## V_O + H near the interface of a-La2O3 on a-SiO2, 2.4 Å deep in a-La2O3, measured from interface 1
HSE06 results
remark: one site in one model; the glass itself may hold the carrier; includes a wider rearrangement of the stack; this method missed its lab check
0/-1 CTL referenced to the VBM of amorphous La2O3: 4.20 eV